DFT results

When MgScCu2 (space group Fm-3m) ((111) biaxial strain, ε = -1%) is calculated with WC, the density of states within about 0.2 eV of the Fermi level is 0.688 states/eV per atom and the mean Fermi velocity is 4.883 10⁵ m/s.

When Rh2ZnAl (space group Fm-3m) (+2% [001] uniaxial strain) is calculated with DFT-PBEsol, the density of states within about 0.2 eV of the Fermi level is 0.284 states/eV per atom, the mean Fermi velocity is 7.570 10⁵ m/s, the energy relative to the unstrained cell is 3.460 meV/atom and the uniaxial stress, positive in tension is 4.135 GPa.

When Pt2CuSi (space group P4/mmm) is calculated with DFT-r2SCAN, the density of states within about 0.2 eV of the Fermi level is 0.319 states/eV per atom, the mean Fermi velocity is 6.789 10⁵ m/s, the Drude plasma energy (mean over directions) is 6.250 eV, the Drude plasma energy (in the basal plane) is 5.902 eV, the Drude plasma energy (along c) is 6.892 eV and the resistivity times mean free path, ρλ (mean over directions) is 11.20 10⁻¹⁶ Ω m².

When MgPdCuGa (space group F-43m) is calculated with DFT (LDA), the density of states within about 0.2 eV of the Fermi level is 0.290 states/eV per atom and the mean Fermi velocity is 11.05 10⁵ m/s.

When NbZrAg (space group I4mm) (in the unit cell of HfZrAg) is calculated with DFT-HSE06, the density of states within about 0.2 eV of the Fermi level is 1.261 states/eV per atom and the mean Fermi velocity is 2.811 10⁵ m/s.

We ran DFT-r2SCAN on Ge2Si5C (space group Pmm2) and found that its density of states within about 0.2 eV of the Fermi level is 0.021 states/eV per atom.

We ran HSE12s on CaAu5 (space group F-43m) (in the unit cell of SrAu5) (remark: doubtful) and found that its density of states within about 0.2 eV of the Fermi level is 0.291 states/eV per atom.

We ran AM05 on La2AgGa3 (space group Cm) and found that its density of states within about 0.2 eV of the Fermi level is 0.513 states/eV per atom.

When VSn2S3Se3 (space group R3) (+1.2% biaxial strain in the (0001) plane) is calculated with HSE06+D3(BJ), the density of states within about 0.2 eV of the Fermi level is 0.221 states/eV per atom, the energy relative to the unstrained cell is 2.987 meV/atom and the mean in-plane stress, positive in tension is 1.838 GPa.

We ran OFR2 on Ir2RhAl3 (space group Cmmm) and found that its density of states within about 0.2 eV of the Fermi level is 0.326 states/eV per atom.

When TiMoCu6 (space group P4/mmm) is calculated with PBEsol+SOC, the density of states within about 0.2 eV of the Fermi level is 0.552 states/eV per atom.

When Ta4Rh (space group I4/m) is calculated with DFT-PBEsol, the density of states within about 0.2 eV of the Fermi level is 0.661 states/eV per atom.

When antiperovskite Mn3PtN (space group Pm-3m) (in the unit cell of Mn3CuN) is calculated with BEEF-vdW, the density of states within about 0.2 eV of the Fermi level is 0.750 states/eV per atom, the spin polarisation near the Fermi level is 40.16 % and the largest spin moment on one atom is 3.104 μB.

We ran DFT-HSE06 on dihafnium silicide (Hf2Si) (space group I4/mcm) and found that its density of states within about 0.2 eV of the Fermi level is 0.261 states/eV per atom.

When PdAlTe4 (space group C2/m) is calculated with DFT-PBEsol, the density of states within about 0.2 eV of the Fermi level is 0.470 states/eV per atom, the shear modulus (Hill average) is 20.61 GPa, the Young's modulus (Hill average) is 55.44 GPa, the Poisson's ratio (Hill average) is 0.345, the longitudinal speed of sound in a polycrystal is 3.499 km/s and the transverse speed of sound in a polycrystal is 1.702 km/s.

We ran WC on Ru2NiAl3 (space group Cmmm) and found that its density of states within about 0.2 eV of the Fermi level is 0.259 states/eV per atom.

We ran DFT-PBEsol on HfCrAg (space group P4/nmm) and found that its density of states within about 0.2 eV of the Fermi level is 0.667 states/eV per atom, its shear modulus (Hill average) is 48.53 GPa, its Young's modulus (Hill average) is 131.1 GPa, its elastic constant C11 is 257.9 GPa, its elastic constant C12 is 84.08 GPa and its elastic constant C13 is 105.0 GPa.

When TaAlAg4 (space group F-43m) is calculated with mBEEF, the density of states within about 0.2 eV of the Fermi level is 1.063 states/eV per atom.

When Ta4Nb4MnFe (space group Cmmm) is calculated with DFT-PBEsol, the density of states within about 0.2 eV of the Fermi level is 0.776 states/eV per atom.

We ran r2SCAN+SOC on CoPt2Pd (space group P4/mmm) and found that its density of states within about 0.2 eV of the Fermi level is 0.863 states/eV per atom, its largest spin moment on one atom is 2.196 μB and its largest orbital moment on one atom, in size is 0.072 μB.

We ran r2SCAN+rVV10 on Pt3SSe2Te3 (space group P3m1) (+3% uniaxial strain along [1-100], other dimensions held) and found that its density of states within about 0.2 eV of the Fermi level is 0.297 states/eV per atom.

When Sc2PdRh (space group P4/mmm) is calculated with rMS-RPBEl, the density of states within about 0.2 eV of the Fermi level is 0.512 states/eV per atom and the mean Fermi velocity is 5.610 10⁵ m/s.

We ran DFT-r2SCAN on zirconium nickel stannide (ZrNiSn) (space group P63mc) and found that its density of states within about 0.2 eV of the Fermi level is 0.217 states/eV per atom.

When Ti2Al2CN (space group Imm2) is calculated with SG4, the density of states within about 0.2 eV of the Fermi level is 0.484 states/eV per atom.